Relaxed structures from a DFT study of Ge at the Σ11 (332)[1-10] symmetric tilt grain boundary in bcc Mo

They can include metastable forms and reference structures, such as a clean host or a free molecule. Learned potentials proposed many of the starting structures, and made any amorphous part.

A periodic cell (GeMo151), relaxed in r2SCAN with the first 24 atoms held:
152
Lattice="8.9117 5.225 0 -8.9117 5.225 0 0 0 25.9668" pbc="T T T"
Mo 0 1.098 0.653
Mo -4.456 6.323 0.653
Mo 0 6.323 0.653
Mo 4.456 6.323 0.653
Mo -6.684 4.911 0.96
Mo -2.228 4.911 0.96
Mo 2.228 4.911 0.96
Mo 6.684 4.911 0.96
Mo -4.456 3.46 1.868
Mo 0 3.46 1.868
Mo 4.456 3.46 1.868
Mo 0 8.685 1.868
Mo 0 0.848 24.099
Mo -4.456 6.073 24.099
Mo 0 6.073 24.099
Mo 4.456 6.073 24.099
Mo -2.228 2.299 25.007
Mo 2.228 2.299 25.007
Mo -2.228 7.524 25.007
Mo 2.228 7.524 25.007
Mo -4.456 3.711 25.314
Mo 0 3.711 25.314
Mo 4.456 3.711 25.314
Mo 0 8.936 25.314
Mo -2.228 2.03 2.455
Mo 2.227 2.03 2.451
Mo -2.228 7.254 2.45
Mo 2.227 7.255 2.456
Mo 4.456 5.812 3.148
Mo 0.001 0.588 3.151
Mo -4.456 5.811 3.15
Mo -0.001 5.811 3.151
Mo -6.684 4.403 3.785
Mo -2.227 4.403 3.787
Mo 2.227 4.403 3.787
Mo 6.685 4.403 3.787
Mo -4.455 2.97 4.495
Mo 0.001 2.97 4.493
Mo 4.456 2.971 4.486
Mo -0.001 8.196 4.493
Mo -2.226 1.548 5.143
Mo 2.233 1.55 5.148
Mo -2.228 6.774 5.147
Mo 2.231 6.773 5.143
Mo 0.004 0.119 5.825
Mo -4.455 5.342 5.821
Mo 0 5.345 5.827
Mo 4.456 5.339 5.823
Mo -6.683 3.918 6.492
Mo -2.223 3.919 6.493
Mo 2.228 3.915 6.493
Mo -2.223 9.141 6.495
Mo 0.005 2.492 7.167
Mo -4.451 7.718 7.165
Mo 0.001 7.717 7.165
Mo 4.46 7.712 7.165
Mo 2.231 6.29 7.844
Mo 6.687 6.289 7.841
Mo -6.679 6.287 7.851
Mo -2.229 6.288 7.851
Mo -4.453 4.865 8.476
Mo -0.008 4.868 8.504
Mo 4.46 4.852 8.494
Mo 0.018 10.091 8.505
Mo -2.22 3.43 9.194
Mo 2.229 3.438 9.202
Mo -2.219 8.662 9.202
Mo 2.227 8.655 9.193
Mo 0.001 2.018 9.835
Mo -4.452 7.244 9.813
Mo 0.005 7.243 9.836
Mo 4.462 7.229 9.825
Mo 2.23 5.806 10.527
Mo 6.691 5.805 10.526
Mo -6.643 5.83 10.581
Mo -2.256 5.827 10.581
Mo -4.454 4.335 11.079
Mo 0.003 4.384 11.114
Mo 4.463 4.384 11.127
Mo 0.009 9.608 11.114
Mo -2.219 2.936 12.014
Mo 2.188 2.932 12.036
Mo -2.182 8.157 12.039
Mo 2.227 8.161 12.008
Mo -0.013 1.525 12.338
Ge -4.451 6.668 12.338
Mo 0.019 6.75 12.338
Mo 4.46 6.754 12.329
Mo -0.013 4.133 13.636
Mo 4.453 4.09 13.613
Mo -4.456 4.153 13.617
Mo 0.013 9.36 13.636
Mo 2.239 5.525 13.94
Mo 6.674 5.525 13.939
Mo -6.691 5.557 13.936
Mo -2.217 5.559 13.94
Mo 4.457 6.981 14.839
Mo -0.006 1.763 14.857
Mo -4.455 6.976 14.853
Mo 0.006 6.989 14.855
Mo -2.236 3.19 15.43
Mo 2.223 3.185 15.423
Mo -2.222 8.413 15.421
Mo 2.237 8.416 15.43
Mo -4.456 4.639 16.133
Mo -0.004 4.639 16.13
Mo 4.456 4.628 16.119
Mo 0.005 9.865 16.131
Mo -6.68 6.045 16.766
Mo -2.232 6.044 16.766
Mo 2.232 6.042 16.761
Mo 6.679 6.042 16.763
Mo 0 2.254 17.473
Mo -4.455 7.487 17.477
Mo 0 7.479 17.473
Mo 4.457 7.474 17.467
Mo -2.229 3.676 18.12
Mo 2.227 3.675 18.122
Mo -2.228 8.9 18.121
Mo 2.228 8.9 18.12
Mo -4.455 5.102 18.801
Mo 0.001 5.105 18.801
Mo 4.456 5.103 18.797
Mo 0.002 10.33 18.802
Mo -2.228 1.305 19.471
Mo 2.228 1.306 19.472
Mo -2.228 6.53 19.472
Mo 2.228 6.529 19.471
Mo -4.455 2.731 20.144
Mo -0.001 2.732 20.146
Mo 4.455 2.73 20.146
Mo 0 7.957 20.145
Mo -6.684 4.16 20.823
Mo -2.227 4.16 20.822
Mo 2.228 4.16 20.824
Mo 6.684 4.16 20.823
Mo -0.002 0.359 21.472
Mo -4.457 5.583 21.471
Mo -0.001 5.584 21.472
Mo 4.455 5.584 21.472
Mo -2.228 1.789 22.18
Mo 2.228 1.789 22.18
Mo -2.226 7.015 22.181
Mo 2.228 7.014 22.18
Mo -4.456 3.198 22.817
Mo -0.001 3.199 22.817
Mo 4.456 3.198 22.817
Mo 0 8.424 22.817
Mo -6.685 4.644 23.511
Mo -2.227 4.644 23.511
Mo 2.227 4.644 23.512
Mo 6.683 4.644 23.512

A periodic cell (GeMo151), relaxed in r2SCAN with the first 24 atoms held:
152
Lattice="8.9117 5.225 0 -8.9117 5.225 0 0 0 25.9668" pbc="T T T"
Mo 0 1.098 0.653
Mo -4.456 6.323 0.653
Mo 0 6.323 0.653
Mo 4.456 6.323 0.653
Mo -6.684 4.911 0.96
Mo -2.228 4.911 0.96
Mo 2.228 4.911 0.96
Mo 6.684 4.911 0.96
Mo -4.456 3.46 1.868
Mo 0 3.46 1.868
Mo 4.456 3.46 1.868
Mo 0 8.685 1.868
Mo 0 0.848 24.099
Mo -4.456 6.073 24.099
Mo 0 6.073 24.099
Mo 4.456 6.073 24.099
Mo -2.228 2.299 25.007
Mo 2.228 2.299 25.007
Mo -2.228 7.524 25.007
Mo 2.228 7.524 25.007
Mo -4.456 3.711 25.314
Mo 0 3.711 25.314
Mo 4.456 3.711 25.314
Mo 0 8.936 25.314
Mo 2.226 2.009 2.448
Mo -2.229 7.235 2.45
Mo -2.228 2.011 2.453
Mo 2.226 7.234 2.451
Mo 4.455 5.791 3.149
Mo 0 0.564 3.153
Mo -4.457 5.789 3.154
Mo -0.002 5.789 3.153
Mo -6.684 4.37 3.787
Mo -2.227 4.371 3.788
Mo 2.23 4.372 3.793
Mo 6.681 4.371 3.791
Mo -4.459 2.929 4.494
Mo 0 2.934 4.496
Mo 4.453 2.931 4.492
Mo -0.003 8.159 4.497
Mo -2.224 1.498 5.15
Mo 2.225 1.501 5.147
Mo -2.225 6.726 5.149
Mo 2.224 6.723 5.149
Mo -0.005 0.065 5.823
Mo -4.457 5.284 5.822
Mo 0.002 5.29 5.825
Mo 4.455 5.289 5.822
Mo -2.227 3.86 6.493
Mo 2.227 3.856 6.501
Mo -2.231 9.081 6.502
Mo 2.224 9.086 6.495
Mo -4.457 7.646 7.143
Mo 0.013 2.426 7.175
Mo 4.455 7.638 7.158
Mo -0.014 7.653 7.175
Mo -6.697 6.207 7.848
Mo -2.221 6.207 7.849
Mo 2.22 6.215 7.857
Mo 6.687 6.215 7.858
Mo -4.457 4.767 8.477
Mo -0.003 4.786 8.495
Mo 4.455 4.791 8.455
Mo -0.001 10.012 8.495
Mo -2.225 3.347 9.194
Mo 2.266 3.366 9.244
Mo -2.268 8.588 9.243
Mo 2.221 8.572 9.194
Mo 0 1.923 9.812
Mo -4.46 7.082 9.756
Mo -0.006 7.149 9.813
Mo 4.453 7.157 9.805
Mo -6.688 5.665 10.601
Mo -2.224 5.666 10.604
Mo 2.209 5.685 10.618
Mo 6.701 5.685 10.622
Mo -4.457 4.233 11.012
Mo -0.01 4.24 11.031
Ge 4.454 4.156 10.992
Mo 0.008 9.465 11.031
Mo 0.017 1.463 12.306
Mo 4.459 6.626 12.261
Mo -4.451 6.711 12.274
Mo -0.004 6.686 12.307
Mo -2.232 2.824 12.528
Mo 2.217 2.865 12.529
Mo 2.253 8.047 12.531
Mo -2.195 8.087 12.528
Mo 4.47 4.245 13.528
Mo -4.441 4.252 13.534
Mo 0.004 4.248 13.564
Mo 0.022 9.475 13.562
Mo -6.664 5.686 14.07
Mo -2.224 5.684 14.07
Mo 2.228 5.678 14.067
Mo 6.707 5.678 14.062
Mo 0.016 1.897 14.801
Mo -4.445 7.128 14.786
Mo 0.004 7.122 14.801
Mo 4.466 7.112 14.772
Mo -2.225 3.29 15.426
Mo 2.246 3.296 15.432
Mo -2.224 8.521 15.432
Mo 2.246 8.516 15.425
Mo -4.446 4.723 16.122
Mo 0.008 4.726 16.135
Mo 4.465 4.737 16.13
Mo 0.011 9.952 16.134
Mo -6.672 6.135 16.774
Mo -2.224 6.135 16.773
Mo 2.238 6.136 16.775
Mo 6.69 6.136 16.773
Mo 0.008 2.335 17.466
Mo -4.447 7.56 17.462
Mo 0.009 7.56 17.465
Mo 4.463 7.561 17.461
Mo -2.222 3.751 18.126
Mo 2.236 3.752 18.126
Mo -2.222 8.976 18.126
Mo 2.237 8.975 18.126
Mo -4.449 5.172 18.803
Mo 0.006 5.172 18.805
Mo 4.461 5.171 18.801
Mo 0.007 10.397 18.805
Mo -2.224 1.367 19.478
Mo 2.233 1.367 19.476
Mo -2.224 6.593 19.476
Mo 2.233 6.593 19.479
Mo -4.452 2.783 20.143
Mo 0.003 2.783 20.144
Mo 4.46 2.783 20.143
Mo 0.004 8.008 20.143
Mo -6.68 4.206 20.825
Mo -2.225 4.206 20.825
Mo 2.231 4.207 20.826
Mo 6.687 4.207 20.826
Mo 0.002 0.393 21.475
Mo -4.454 5.619 21.474
Mo 0.001 5.619 21.475
Mo 4.457 5.619 21.476
Mo -2.226 1.821 22.18
Mo 2.23 1.82 22.179
Mo -2.225 7.045 22.179
Mo 2.23 7.046 22.18
Mo -4.455 3.22 22.818
Mo 0.001 3.219 22.817
Mo 4.457 3.22 22.817
Mo 0.002 8.445 22.818
Mo -6.683 4.662 23.512
Mo -2.228 4.661 23.512
Mo 2.228 4.661 23.512
Mo 6.684 4.66 23.512

A periodic cell (GeMo151), relaxed in r2SCAN with the first 24 atoms held:
152
Lattice="8.9117 5.225 0 -8.9117 5.225 0 0 0 25.9668" pbc="T T T"
Mo 0 1.098 0.653
Mo -4.456 6.323 0.653
Mo 0 6.323 0.653
Mo 4.456 6.323 0.653
Mo -6.684 4.911 0.96
Mo -2.228 4.911 0.96
Mo 2.228 4.911 0.96
Mo 6.684 4.911 0.96
Mo -4.456 3.46 1.868
Mo 0 3.46 1.868
Mo 4.456 3.46 1.868
Mo 0 8.685 1.868
Mo 0 0.848 24.099
Mo -4.456 6.073 24.099
Mo 0 6.073 24.099
Mo 4.456 6.073 24.099
Mo -2.228 2.299 25.007
Mo 2.228 2.299 25.007
Mo -2.228 7.524 25.007
Mo 2.228 7.524 25.007
Mo -4.456 3.711 25.314
Mo 0 3.711 25.314
Mo 4.456 3.711 25.314
Mo 0 8.936 25.314
Mo -2.229 2.037 2.453
Mo 2.227 2.037 2.454
Mo -2.229 7.26 2.453
Mo 2.227 7.261 2.456
Mo 0.001 0.594 3.148
Mo -4.457 5.818 3.148
Mo 0.001 5.819 3.149
Mo 4.454 5.818 3.147
Mo -6.683 4.413 3.783
Mo -2.228 4.412 3.786
Mo 2.227 4.412 3.784
Mo 6.684 4.413 3.782
Mo -4.455 2.983 4.492
Mo -0.001 2.983 4.491
Mo 4.458 2.984 4.492
Mo -0.003 8.209 4.492
Mo -2.226 1.562 5.137
Mo 2.229 1.565 5.142
Mo -2.227 6.787 5.139
Mo 2.232 6.79 5.142
Mo 0.005 0.137 5.818
Mo -4.458 5.36 5.818
Mo 0.004 5.36 5.82
Mo 4.454 5.362 5.818
Mo -6.678 3.935 6.488
Mo -2.225 3.939 6.493
Mo 2.225 3.937 6.489
Mo 6.686 3.94 6.488
Mo 0 2.515 7.164
Mo -4.455 7.738 7.156
Mo 0.006 7.737 7.155
Mo 4.464 7.741 7.165
Mo -6.676 6.313 7.85
Mo -2.227 6.31 7.829
Mo 2.225 6.313 7.85
Mo 6.687 6.313 7.84
Mo -4.453 4.891 8.494
Mo 0.004 4.89 8.495
Mo 4.446 4.896 8.476
Mo 0.018 10.121 8.477
Mo -2.223 3.466 9.2
Mo 2.221 3.454 9.197
Mo -2.224 8.7 9.16
Mo 2.243 8.68 9.197
Mo 0.002 2.06 9.836
Mo -4.447 7.278 9.812
Mo -0.003 7.278 9.812
Mo 4.462 7.284 9.835
Mo 2.22 5.834 10.55
Mo 6.689 5.826 10.514
Mo -2.224 5.861 10.534
Mo -6.665 5.834 10.55
Mo -4.445 4.429 11.131
Mo -0.001 4.429 11.131
Mo 4.436 4.42 11.084
Mo 0.029 9.646 11.084
Mo 2.243 2.912 12.001
Mo -2.225 2.969 11.996
Mo 2.22 8.138 11.997
Ge -2.223 8.382 11.981
Mo -0.016 1.544 12.338
Mo 4.48 6.769 12.337
Mo -4.383 6.799 12.354
Mo -0.063 6.8 12.354
Mo -4.485 4.106 13.632
Mo 0.029 4.108 13.632
Mo 4.495 4.089 13.624
Mo -0.035 9.314 13.626
Mo -6.694 5.521 13.908
Mo -2.227 5.453 13.944
Mo 2.242 5.52 13.908
Mo 6.686 5.553 13.994
Mo 0.014 1.73 14.861
Mo -4.465 6.935 14.888
Mo 0.007 6.936 14.888
Mo 4.443 6.954 14.861
Mo -2.227 3.178 15.411
Mo 2.243 3.17 15.431
Mo -2.226 8.38 15.449
Mo 2.216 8.393 15.431
Mo -4.463 4.601 16.139
Mo 0.009 4.601 16.139
Mo 4.451 4.603 16.134
Mo 0.005 9.828 16.134
Mo -6.688 6.02 16.773
Mo -2.229 6.013 16.773
Mo 2.231 6.02 16.774
Mo 6.683 6.02 16.767
Mo -0.001 2.228 17.473
Mo -4.457 7.449 17.484
Mo 0.003 7.449 17.483
Mo 4.46 7.453 17.473
Mo -2.228 3.652 18.123
Mo 2.228 3.653 18.128
Mo -2.229 8.874 18.109
Mo 2.226 8.877 18.127
Mo -4.456 5.082 18.805
Mo 0.001 5.082 18.805
Mo 4.457 5.084 18.804
Mo 0 10.309 18.803
Mo -6.686 6.512 19.477
Mo -2.228 6.509 19.481
Mo 2.23 6.512 19.477
Mo 6.684 6.51 19.477
Mo -4.455 2.715 20.148
Mo -0.001 2.715 20.149
Mo 4.458 2.717 20.149
Mo -0.003 7.942 20.149
Mo -6.684 4.146 20.826
Mo -2.228 4.147 20.825
Mo 2.228 4.146 20.825
Mo 6.685 4.146 20.827
Mo 0 0.346 21.475
Mo -4.458 5.571 21.476
Mo 0.001 5.571 21.477
Mo 4.454 5.572 21.476
Mo -2.227 1.78 22.181
Mo 2.229 1.78 22.183
Mo -2.227 7.005 22.183
Mo 2.229 7.005 22.183
Mo -4.456 3.192 22.817
Mo -0.001 3.192 22.817
Mo 4.454 3.192 22.818
Mo 0 8.416 22.819
Mo -6.684 4.638 23.517
Mo -2.228 4.639 23.515
Mo 2.228 4.638 23.517
Mo 6.683 4.639 23.513

A periodic cell (GeMo151), relaxed in r2SCAN with the first 24 atoms held:
152
Lattice="8.9117 5.225 0 -8.9117 5.225 0 0 0 25.9668" pbc="T T T"
Mo 0 1.098 0.653
Mo -4.456 6.323 0.653
Mo 0 6.323 0.653
Mo 4.456 6.323 0.653
Mo -6.684 4.911 0.96
Mo -2.228 4.911 0.96
Mo 2.228 4.911 0.96
Mo 6.684 4.911 0.96
Mo -4.456 3.46 1.868
Mo 0 3.46 1.868
Mo 4.456 3.46 1.868
Mo 0 8.685 1.868
Mo 0 0.848 24.099
Mo -4.456 6.073 24.099
Mo 0 6.073 24.099
Mo 4.456 6.073 24.099
Mo -2.228 2.299 25.007
Mo 2.228 2.299 25.007
Mo -2.228 7.524 25.007
Mo 2.228 7.524 25.007
Mo -4.456 3.711 25.314
Mo 0 3.711 25.314
Mo 4.456 3.711 25.314
Mo 0 8.936 25.314
Mo -2.228 7.256 2.447
Mo -2.229 2.028 2.459
Mo 2.227 2.027 2.454
Mo 2.227 7.254 2.454
Mo 0 0.586 3.15
Mo -4.453 5.812 3.154
Mo -0.002 5.811 3.154
Mo 4.456 5.809 3.15
Mo -6.684 4.399 3.789
Mo -2.228 4.403 3.787
Mo 2.229 4.4 3.788
Mo 6.684 4.397 3.788
Mo -4.458 2.971 4.495
Mo 0.001 2.97 4.497
Mo 4.454 2.967 4.495
Mo 0.001 8.193 4.494
Mo -2.225 1.549 5.148
Mo 2.227 1.545 5.144
Mo -2.225 6.771 5.146
Mo 2.233 6.769 5.144
Mo -0.001 0.12 5.822
Mo -4.454 5.338 5.82
Mo 0.001 5.339 5.821
Mo 4.461 5.345 5.823
Mo -6.674 3.916 6.504
Mo -2.227 3.912 6.489
Mo 2.223 3.916 6.505
Mo -2.225 9.14 6.487
Mo 0.006 2.487 7.172
Mo -4.457 7.717 7.151
Mo 0.01 7.718 7.152
Mo 4.458 7.711 7.171
Mo -6.682 6.277 7.841
Mo -2.226 6.281 7.838
Mo 2.231 6.277 7.843
Mo 6.688 6.283 7.852
Mo -4.434 4.866 8.492
Mo -0.014 4.867 8.492
Mo 4.462 4.863 8.494
Mo 0.004 10.088 8.492
Mo -2.224 3.425 9.221
Mo 2.247 3.415 9.204
Mo -2.222 8.641 9.185
Mo 2.221 8.642 9.204
Mo 0.016 2.014 9.837
Mo -4.456 7.244 9.807
Mo 0.008 7.244 9.811
Mo 4.449 7.238 9.836
Mo -6.669 5.781 10.542
Mo 2.224 5.783 10.541
Mo 6.69 5.811 10.543
Ge -2.223 5.809 10.643
Mo -4.478 4.34 11.104
Mo 0.036 4.339 11.104
Mo 4.463 4.365 11.101
Mo 0.007 9.591 11.101
Mo -2.225 2.909 12.035
Mo -2.225 8.211 12.021
Mo 2.254 2.885 12.077
Mo 2.21 8.108 12.082
Mo 0.012 1.494 12.333
Mo -4.373 6.71 12.296
Mo -0.074 6.711 12.297
Mo 4.451 6.719 12.332
Mo -4.454 4.126 13.633
Mo -0.007 4.126 13.634
Mo 4.443 4.128 13.62
Mo 0.007 9.353 13.62
Mo 6.683 5.543 13.923
Mo -2.228 5.547 14.024
Mo -6.679 5.553 13.952
Mo 2.22 5.553 13.952
Mo -0.002 1.768 14.847
Mo -4.475 6.992 14.83
Mo 0.014 6.992 14.831
Mo 4.453 6.994 14.846
Mo -2.23 3.188 15.442
Mo 2.222 3.195 15.435
Mo -2.229 8.421 15.415
Mo 2.231 8.42 15.436
Mo -4.463 4.64 16.133
Mo 0.005 4.639 16.134
Mo 4.455 4.638 16.123
Mo -0.002 9.863 16.124
Mo -6.689 6.048 16.768
Mo -2.23 6.049 16.751
Mo 2.228 6.048 16.767
Mo 6.681 6.046 16.762
Mo 0 2.252 17.475
Mo -4.456 7.481 17.469
Mo -0.001 7.481 17.468
Mo 4.456 7.477 17.475
Mo -2.23 3.678 18.122
Mo 2.227 3.678 18.125
Mo -2.23 8.904 18.12
Mo 2.225 8.902 18.125
Mo -4.455 5.107 18.8
Mo -0.003 5.107 18.8
Mo 4.455 5.105 18.799
Mo 0 10.33 18.799
Mo -2.229 1.307 19.475
Mo 2.227 1.307 19.472
Mo -2.229 6.533 19.472
Mo 2.227 6.532 19.473
Mo -4.457 2.733 20.145
Mo -0.002 2.732 20.146
Mo 4.455 2.733 20.145
Mo -0.003 7.958 20.145
Mo -6.684 4.162 20.823
Mo -2.229 4.162 20.825
Mo 2.228 4.162 20.823
Mo 6.683 4.161 20.822
Mo -0.002 0.359 21.472
Mo -4.458 5.584 21.471
Mo -0.001 5.583 21.471
Mo 4.454 5.584 21.473
Mo -2.228 1.79 22.181
Mo 2.228 1.79 22.181
Mo -2.228 7.016 22.18
Mo 2.228 7.016 22.181
Mo -4.458 3.199 22.818
Mo 0 3.199 22.817
Mo 4.455 3.199 22.816
Mo -0.001 8.424 22.816
Mo -6.685 4.645 23.513
Mo -2.229 4.645 23.511
Mo 2.227 4.644 23.513
Mo 6.683 4.645 23.512

A periodic cell (GeMo152), relaxed in r2SCAN with the first 24 atoms held:
153
Lattice="8.9117 5.225 0 -8.9117 5.225 0 0 0 25.9668" pbc="T T T"
Mo 0 1.098 0.653
Mo -4.456 6.323 0.653
Mo 0 6.323 0.653
Mo 4.456 6.323 0.653
Mo -6.684 4.911 0.96
Mo -2.228 4.911 0.96
Mo 2.228 4.911 0.96
Mo 6.684 4.911 0.96
Mo -4.456 3.46 1.868
Mo 0 3.46 1.868
Mo 4.456 3.46 1.868
Mo 0 8.685 1.868
Mo 0 0.848 24.099
Mo -4.456 6.073 24.099
Mo 0 6.073 24.099
Mo 4.456 6.073 24.099
Mo -2.228 2.299 25.007
Mo 2.228 2.299 25.007
Mo -2.228 7.524 25.007
Mo 2.228 7.524 25.007
Mo -4.456 3.711 25.314
Mo 0 3.711 25.314
Mo 4.456 3.711 25.314
Mo 0 8.936 25.314
Mo -2.228 2.027 2.441
Mo 2.227 2.027 2.435
Mo -2.229 7.252 2.443
Mo 2.228 7.253 2.438
Mo 0 0.585 3.139
Mo -4.455 5.811 3.139
Mo -0.005 5.808 3.132
Mo 4.461 5.808 3.132
Mo -6.683 4.405 3.763
Mo -2.23 4.398 3.765
Mo 2.229 4.396 3.761
Mo 6.686 4.398 3.764
Mo -4.454 2.97 4.472
Mo 0.001 2.965 4.475
Mo 4.454 2.965 4.475
Mo -0.002 8.195 4.473
Mo -2.222 1.542 5.12
Mo 2.23 1.547 5.12
Mo -2.228 6.767 5.119
Mo 2.23 6.77 5.091
Mo -0.002 0.114 5.794
Mo -4.452 5.339 5.796
Mo -0.011 5.331 5.784
Mo 4.471 5.331 5.784
Mo -6.681 3.934 6.458
Mo -2.229 3.907 6.462
Mo 2.231 3.901 6.456
Mo -2.224 9.131 6.462
Mo 0.002 2.477 7.14
Mo -4.449 7.701 7.141
Mo -0.005 7.718 7.116
Mo 4.469 7.718 7.117
Mo 2.23 6.307 7.686
Mo -6.682 6.28 7.811
Mo -2.23 6.272 7.821
Mo 6.693 6.27 7.82
Mo -0.014 4.846 8.425
Mo 4.478 4.846 8.425
Mo -4.442 4.859 8.473
Mo -0.004 10.083 8.472
Mo 2.233 3.405 9.14
Mo 2.235 8.684 9.132
Mo -2.221 3.401 9.171
Mo -2.224 8.626 9.171
Mo 0.015 1.991 9.815
Mo -4.463 7.216 9.815
Mo -0.016 7.241 9.778
Mo 4.482 7.241 9.778
Mo 2.234 5.914 10.138
Mo -2.188 5.767 10.529
Mo 6.657 5.766 10.528
Mo -6.679 5.769 10.561
Mo -0.023 4.295 11.035
Mo 4.49 4.295 11.035
Mo -4.439 4.317 11.077
Mo -0.004 9.54 11.075
Mo -2.282 2.866 12.032
Mo -2.162 8.089 12.035
Mo 2.233 8.208 11.977
Mo -0.1 1.41 12.333
Ge 2.233 4.924 12.285
Mo -4.35 6.638 12.332
Mo 0.111 6.697 12.314
Mo 4.353 6.697 12.314
Mo 2.231 2.446 12.532
Mo -4.436 4.132 13.639
Mo 0.035 4.152 13.637
Mo 4.428 4.154 13.637
Mo -0.017 9.357 13.64
Mo -6.682 5.509 14.009
Mo -2.187 5.543 14.009
Mo 6.649 5.547 14.015
Mo 2.228 5.762 14.511
Mo 0.009 1.798 14.856
Mo -4.462 7.022 14.855
Mo -0.055 7.043 14.881
Mo 4.514 7.042 14.882
Mo -2.196 3.211 15.451
Mo 2.231 3.195 15.51
Mo -2.256 8.434 15.452
Mo 2.229 8.473 15.481
Mo -4.442 4.661 16.158
Mo -0.019 4.652 16.203
Mo 4.478 4.651 16.203
Mo -0.009 9.885 16.159
Mo -6.683 6.055 16.81
Mo -2.236 6.061 16.807
Mo 6.694 6.059 16.807
Mo 2.229 6.093 16.944
Mo 0.002 2.268 17.503
Mo -4.454 7.493 17.503
Mo -0.015 7.507 17.523
Mo 4.475 7.508 17.521
Mo -2.228 3.693 18.163
Mo 2.229 3.681 18.183
Mo -2.227 8.918 18.164
Mo 2.229 8.936 18.175
Mo -4.456 5.119 18.832
Mo -0.012 5.113 18.848
Mo 4.471 5.114 18.848
Mo 0.002 10.345 18.834
Mo -2.224 1.318 19.504
Mo 2.228 1.321 19.51
Mo -2.231 6.543 19.507
Mo 2.228 6.55 19.533
Mo -4.452 2.747 20.178
Mo -0.004 2.741 20.173
Mo 4.459 2.74 20.174
Mo -0.005 7.971 20.178
Mo -6.683 4.176 20.857
Mo -2.23 4.169 20.852
Mo 2.229 4.169 20.857
Mo 6.687 4.169 20.853
Mo -0.001 0.366 21.493
Mo -4.457 5.59 21.493
Mo -0.005 5.589 21.502
Mo 4.458 5.588 21.501
Mo -2.227 1.795 22.2
Mo 2.228 1.797 22.201
Mo -2.228 7.021 22.201
Mo 2.229 7.024 22.203
Mo -4.455 3.203 22.832
Mo -0.002 3.202 22.831
Mo 4.457 3.202 22.832
Mo -0.001 8.429 22.832
Mo -6.684 4.648 23.528
Mo -2.229 4.646 23.53
Mo 2.226 4.646 23.532
Mo 6.684 4.646 23.529
